First-principles data

1. rhombohedral AuMg₅ (No. 155), (101̄0) face, thickness t = 9.3 Å: r2SCAN meta-GGA (remark: doubtful) DOS near E_F (about ±0.2 eV) 0.374 states/eV per atom
2. rhombohedral BiLi₅ (No. 155), (101̄0) face, thickness t = 9.1 Å: DFT (PBE) avg. NN distance r_NN 2.813 Å, film thickness t from the outermost nuclear positions 8.524 Å, separation of the closest pair of atoms 2.562 Å
3. MoSTe, bismuth at the tellurium position (BiTe) in a sheet, on 1 of 12 sublattice sites: r2SCAN meta-GGA (remark: doubtful: the moment doesn't fit the electron count, so bands are partly filled on this k-mesh) M_tot per cell 0.500 μ_B, highest spin moment of any atom 0.096 μ_B
4. TiSTe, chlorine at the tellurium position (ClTe) in a sheet, on 1 of 12 sublattice sites: DFT-LDA (remark: doubtful: it includes the strain energy of another functional's geometry) substitution energy E_sub -1.54 eV
5. cubic Nb₃Ta (No. 225): DFT (PBE) crystal density 10.52 g/cm3, avg. NN distance r_NN 2.867 Å, a 6.621 Å, mean bond length at the Nb site for 8-fold coordination 2.867 Å, mean bond length at the Ta site for 8-fold coordination 2.867 Å
6. Hf2Zr3NbN6 (P2/m), neutral O interstitial, 24-atom cell, from the pure elements: RPBE (remark: doubtful: it includes the strain energy of another functional's geometry) E_form 0.56 eV
7. Mg3Zn2O5 (R-3m), neutral Mg-on-Zn antisite, 40-atom cell, from the pure elements: DFT-LDA (remark: doubtful: it includes the strain energy of another functional's geometry) E_form -3.04 eV
8. trigonal NiFeMn (No. 156), (112̄0) face, thickness t = 3.7 Å: SevenNet-l3i5 (machine-learned potential) γ_surf 2.20 J/m2
9. orthorhombic SnSiO₄ (No. 65), (010) face, thickness t = 9.8 Å: SevenNet-l3i5 (machine-learned potential) γ_surf 1.22 J/m2
10. 2H-TaS₂: DFT-LDA DOS near E_F (about ±0.2 eV) 0.751 states/eV per atom
11. rhombohedral Ta₄C₃ (No. 160), neutral vacancy on the carbon sublattice (VC) (site 1 of 3), 28-atom supercell: DFT (PBE) average outward movement of the atoms coordinating the defect site 0.018 Å, largest displacement magnitude among host-lattice atoms 0.050 Å
12. monoclinic Sc₃BiSeTe₅ (No. 8), two-dimensional crystal, thickness of 2 layers: DFT-LDA cleavage energy E_cl 0.30 J/m2